Calculated properties

## fluorite-type Ga2Au, r2SCAN-relaxed structure
PBEsol + Boltzmann transport with a constant mean free path results
remark: the same calculation in r2SCAN missed its lab check
n_H(295 K) from the magnitude of the mean Hall coefficient: 46.7 ×10²² cm⁻³
Hall mobility per nm of mean free path at 295 K: 0.130 cm2/V·s

## the reaction CH3CH2OH* + F* → CH3CH2O* + HF* on Ru(0001)
harmonic transition-state theory on r2SCAN+rVV10//rev-vdW-DF2 results
remark: the same calculation in rev-vdW-DF2 missed its lab check on barriers; a lower minimum lies just before the saddle
log10 of the forward rate coefficient in s⁻¹ per surface site at 200 °C, for unit coverages of the reactants: 11.3
log10 of the forward rate coefficient in s⁻¹ per surface site at 300 °C, for unit coverages of the reactants: 11.6
log10 of the forward rate coefficient in s⁻¹ per surface site at 400 °C, for unit coverages of the reactants: 11.8

## La-doped wurtzite Al0.75Sc0.25N with La on 8.33% of cation sites, (0001) thin film, +1% epitaxial strain, one Al32Sc12La4N48 SQS supercell, lowest unconstrained path found for ferroelectric switching of 48 f.u.
LDA results
remark: not checked against measurements
polarization switching barrier: 55.6 meV per formula unit

## reaction Al(CH3)2Cl2* + Rh(CO)2* → Rh(CH3)(CO)2* + Al(CH3)Cl2* on the Al/Rh-terminated RhAl(110) surface
optB88-vdW//rev-vdW-DF2 results
remark: the same calculation in rev-vdW-DF2 missed its lab check; the saddle is only one stage's, and another may be higher; DFT didn't follow the whole path; the saddle is mainly another motion than the bond's breaking
activation energy E_a (reference: reactants adsorbed separately): 0.80 eV

## theta-Al2O3, H_i defect, in the lowest-lying minimum on its diffusion path
PBEsol results
remark: not checked against measurements
lowest principal elastic dipole moment at charge -1 and E_F = E_v (positive sign: defect expands the lattice): 2.4 eV
median eigenvalue of P_ij for q = -1 and E_F = E_v (positive = lattice expansion): 6.6 eV
P_max(q = -1, E_F = E_VBM), largest eigenvalue of the elastic dipole tensor (positive = expansion): 11.6 eV

## Σ27 (115)[1-10] symmetric tilt grain boundary in CsCl-type IrAl
RPBE results
remark: not checked against measurements
γ_GB: 1.212 J m⁻²

## a-Ta2O5 (4.7 OH/nm²), reaction O-H* + HfCl4 → O-HfCl3* + HCl at a full inhibitor layer of butylphosphonic acid (bound by BuPO3H2 + OH* → PC4H10O3* + H2O; 4.7 per nm²), less one molecule per cell,, 1.27 nm² periodic slab, gas held at 10 Pa
transition-state theory on ωB97M-V//r2SCAN+rVV10 results
remark: not checked against measurements; an unconfirmed saddle; one patch of a glass that a learned potential made; the reference layer relaxed to a lower form; the slab has a lower form; with estimated vibrations
base-10 logarithm of the unimolecular rate constant from the adsorbed state in s⁻¹ at 250 °C: -9.7

## Ru at the coincidence-site interface formed by joining Cu(111) to Ti(0001), interfacial solute density of one atom per 0.66 nm², 4:3 surface cells in coincidence at 30°, titanium layer strained by -0.6% and -0.6%
RPBE results
remark: the same calculation in r2SCAN missed its lab check; an idealized interface, with no sites tried inside the Ti; the conductor would break within itself first
free-surface minus interface segregation energy per solute atom (Rice-Wang, negative = embrittling), with the solute on the Cu fracture surface: 1.22 eV

## SiH3F/NiSi(111) with mixed Ni/Si termination
detailed balance with unit sticking on optB88-vdW//rev-vdW-DF2 results
remark: the same calculation in rev-vdW-DF2 missed its lab check on binding energies
desorption rate constant at 200 °C, log10(k/s⁻¹): 11.7
desorption rate constant at 300 °C, log10(k/s⁻¹): 12.1
desorption rate constant at 400 °C, log10(k/s⁻¹): 12.4

## TS for the gas-phase reaction of SiCl3(CH2CH2CH3) with SiH(OSiH3)3 to give SiHCl2(CH2CH2CH3) and SiCl(OSiH3)3, singlet path; second reactant: a molecular model of a hydride; surface modeled: silica
ωB97X-D3(BJ) results
d(Si–Cl) of the forming bond: 2.55 angstrom
Mayer bond order between the bond-forming Si and Cl atoms: 0.43

## Cu(hfac)(vtms) adsorbed on Al-terminated θ-CuAl2(001) precovered with 5.5 CH3 per nm², 1.83 nm² cell, hfac: hexafluoroacetylacetonate, vtms: vinyltrimethylsilane, SiC5H12
r2SCAN+rVV10//rev-vdW-DF2 results
remark: the same calculation in rev-vdW-DF2 missed its lab check on clean surfaces; the surface itself rearranges; the layer rearranges into a higher form than its reference, and a lower one may exist; it may split as it lands
adsorption energy E_ads (negative = bound): -2.54 eV
change in adsorbate binding energy from the clean surface (positive = weakened, negative = strengthened): 1.01 eV

## O vacancy close to the o-Hf0.5Zr0.5O2(100)/a-Al2O3 heterointerface, 0.0 Å into the amorphous Al2O3 from interface 1, total charge +1, reaction: H in the O vacancy → the vacancy + H on a nearby anion
r2SCAN results
remark: one path at one site in one model; the products have a lower arrangement; not checked against measurements
energy of the transition state relative to the final state: 0.05 eV
reaction energy (negative = exothermic): 2.65 eV

## tantalum phosphide TaP (space group I4_1md, No. 109), freestanding 0.66-nm-thick (100)-oriented thin film, thickness 4 ML, temperature 300 K, current direction [001]
r2SCAN results
remark: not checked against measurements
ballistic Landauer conductance per width: 1.97 G₀/nm
Sharvin conductance per unit area: 0.229 ×10¹⁵ S/m²
bulk-normalized ballistic conductance per area: 9.75
conductivity relative to bulk at the same constant relaxation time: 6.85

## second intermediate in the aqueous cleavage of the Hf-O bond of Hf(OH)3-OHf(OH)3 (a cluster model of HfO2) by F⁻, no further explicit waters, etchant at 1 mol/L, a path on which the metal first binds the new group; at this point: with the bond whole and a new group other than water on the metal
ωB97M-V/SMD//B3LYP-D4 results
WBI(Hf–O_leaving): 0.42
IAO charge on the central Hf atom: 1.82 e
leaving-oxygen IAO charge: -0.81 e
Hf–F Wiberg index for the newly created bond: 0.67

## the gas-phase protolysis TaF5 + HCl → TaClF4 + HF
transition-state theory with Eckart tunneling on ωB97M-V//ωB97X-D3(BJ) results
remark: this method missed its lab check on rates
log10 of the fraction of collisions leading to reaction at 100 °C (high-pressure limit): -6.6
log10 of the fraction of collisions leading to reaction at 200 °C (high-pressure limit): -6.0
log10 of the fraction of collisions leading to reaction at 300 °C (high-pressure limit): -5.6
log10 of the fraction of collisions leading to reaction at 400 °C (high-pressure limit): -5.3

## gas-phase reaction Mo(OtBu)4 → Mo(OtBu)3 + OtBu
a collision-limit estimate on ωB97M-V//PBE0-D3(BJ) results
remark: not checked against measurements; a ground state's spin is unsure
log10 of the upper-bound first-order rate constant (s⁻¹) in the high-pressure limit at 200 °C: -14.8
log10 of the upper-bound first-order rate constant (s⁻¹) in the high-pressure limit at 300 °C: -8.6
log10 of the upper-bound first-order rate constant (s⁻¹) in the high-pressure limit at 400 °C: -4.2

## intermetallic NiAl (space group Pm-3m, No. 221), freestanding 1.21-nm-thick (110)-oriented thin film, 6 atomic layers thick, top surface covered by an ordered fluorine overlayer at 8.6 atoms nm⁻²
PBEsol on rescaled r2SCAN geometries results
remark: this method missed its lab check on elements' work functions
work function Φ averaged over both faces: 5.03 eV

## the gas-phase dissociative electron attachment e⁻ + WF5Cl → WF5⁻ + Cl
PBE0-D3(BJ)//ωB97X-D3(BJ) results
remark: not checked against measurements
E_th (thermochemical, 0 K): 1.04 eV

## SiH2Cl2/Ti5Si3(0001) with mixed Si/Ti termination
rev-vdW-DF2 results
remark: this method missed its lab check; the program warned about an electronic state; some starts fell apart, so it may be short-lived
adsorption energy E_ads (negative = bound): -2.70 eV
energy of formation from HCl(g), SiH4(g) and H2(g): -4.29 eV

## MoO2Cl2/Ge(100) adsorption system, bare p(2×2) substrate with buckled dimers, molecularly adsorbed at 0.78 per nm²
r2SCAN+rVV10 results
shortest Mo-Ge bond length between adsorbate and surface: 2.75 angstrom
shortest Cl-Ge bond length between adsorbate and surface: 2.44 angstrom
shortest O-Ge bond length between adsorbate and surface: 1.99 angstrom
largest-magnitude change in Mo-Cl bond length on adsorption (signed): 0.278 angstrom
largest-magnitude change in Mo-O bond length on adsorption (signed): 0.105 angstrom

## SiI2(CH3)2/Cu(111) adsorption system
RPBE//rev-vdW-DF2 results
remark: the same calculation in rev-vdW-DF2 missed its lab check
adsorption energy E_ads (negative = bound): 0.43 eV
formation energy referenced to gas-phase CH4, SiH4, HI and H2: -0.32 eV

## gaseous GaCl(NMe3)⁻, doublet, anion of: chloro(trimethylamine)gallium
ωB97X-D3(BJ) results
remark: more diffuse functions might bind the anion more; the ion is at best metastable
Ga–Cl distance: 2.459 angstrom
Ga–N distance: 2.589 angstrom
Cl–Ga–N angle: 84 °

## cleavage of hydrogen from surface-bound SiH3, with SiH2 and H both staying adsorbed, on NbSi2(10-12) terminated by silicon
RPBE//rev-vdW-DF2 results
remark: not checked against measurements
reaction energy with each species adsorbed separately: -0.38 eV

## an interstitial N2 molecule in amorphous In-Ga-Zn oxide (In:Ga:Zn = 2:1:2), at a site beside a void where it rests at charge 0 as an N2 molecule, with N bonded to no metal, and N bonded to Zn at 2.41 Å, Fermi level at the conduction band minimum, against N2 gas
HSE06 results
remark: a learned potential made the glass; not checked against measurements; without dispersion; one site in one model
formation energy in charge state 0: 1.49 eV

## amorphous In-Ga-Zn-O (In:Ga:Zn = 2:3:1), O atom (bonded to 1 In, 1 Ga and 1 Zn; 2.97 Å from the defect) at an O vacancy (charge 0; the missing O was bonded to 2 In, 1 Ga and 1 Zn; nearest metals Ga at 1.6 Å, In at 1.7 Å, Zn at 2.1 Å, In at 2.5 Å and In at 3.5 Å)
r2SCAN results
remark: not checked against measurements; a learned potential made the glass; with the core hole its sign may differ
initial-state chemical shift of the O 1s binding energy from its mean in the defect-free film: -0.14 eV
initial-state contribution to the O 1s binding energy shift, referenced to the same atom with no defect present: -0.16 eV

## gas-phase silyl group transfer between SiH3N(CH3)2 and SiH4 producing CH3N(CH3)SiH2SiH3 and H2
r2SCAN-D4//ωB97X-D3(BJ) results
remark: not checked against measurements
Δ‡H at 298 K (singlet PES, referenced to separated reactants): 196.4 kJ mol⁻¹

## Yb-doped wurtzite GaN with Yb on 25% of cation sites, zero pressure, one Ga36Yb12N48 SQS, single-domain state
HSE06 results
remark: the same calculation in r2SCAN+rVV10 missed its lab check
piezoelectric charge coefficient (d33): 9.9 pm/V
piezoelectric charge coefficient (d31): -4.2 pm/V
piezoelectric charge coefficient (d15): -3.7 pm/V
d33,f of a substrate-clamped film along the c axis: 6.10 pm/V

## gaseous pentaethoxoniobium (Nb(OEt)5), O atom (bonded to C and Nb; one of 5 alike), one molecule in free space
HSE06 ΔSCF on r2SCAN+rVV10 geometries results
remark: its lab check passed, but lacked some of these elements
oxygen 1s ionisation energy referred to the vacuum level and calibrated against one measured line: 536.48 eV
shift in O 1s core ionisation energy relative to oxygen attached to 2 H in H2O gas: -3.42 eV

## N-site-doped GaN (P63mc, [Si]/([Si]+[N]) = 2.78%, N_Si = 1.2×10²¹ cm⁻³), periodic charge-neutral doping, pristine r2SCAN lattice constants, SOC not included
LAK on r2SCAN geometries results
remark: not checked against measurements
band velocity relative to the undoped band's (corrected for the array's band folding, valence band, at the level that one hole per dopant would reach): 0.96
Bloch character retained by the unfolded valence band at the energy to which one hole per dopant would empty it: 68 %
share of the band on Si (valence band, at the level that one hole per dopant would reach): 0.3 %
share of the band on the replaced atom before doping (valence band, at the level that one hole per dopant would reach): 2.1 %

## Ni-terminated δ-Ni2Si(100) with F substituted for one Ni atom 0.7 Å below the surface, c > a > b cell setting, F does not stay on the site when relaxed
r2SCAN+rVV10 on rescaled rev-vdW-DF2 geometries results
remark: the same calculation in rev-vdW-DF2 missed its lab check on pure metals; the clean slab may be magnetic
ΔE_sub for μ(F) = E(HF gas) − ½ E(H2 gas) and μ(Ni) = E(FM solid Ni): -0.43 eV

## amorphous InGaZnO4, O atom (bonded to 2 In and 2 Zn; 3.59 Å from the defect) at an O vacancy holding two H (charge +2; as one H on metal and a hydroxyl; the missing O was bonded to 3 In; nearest metals In at 2.0 Å, In at 2.1 Å, In at 2.3 Å, Zn at 3.1 Å and In at 3.2 Å)
r2SCAN results
remark: such values missed their lab check; a learned potential made the glass
¹⁷O quadrupole coupling C_Q (eQV_zz/h): 2.14 MHz
EFG tensor asymmetry: 0.46

## sinoite (Si2N2O), Fe_Si defect, charge -1, spin 5/2, about C1 symmetry, nucleus: O with 1 Si at 1.58 Å and 1 Fe at 1.82 Å, 1.82 Å from the atom with the most spin
HSE06 results
¹⁷O A-tensor eigenvalue of smallest magnitude: -12.5 MHz
¹⁷O A-tensor eigenvalue of intermediate magnitude: -14.4 MHz
largest-magnitude principal value of the ¹⁷O hyperfine tensor: -18.6 MHz
core spin-polarisation contribution to A_iso(¹⁷O): 4.35 MHz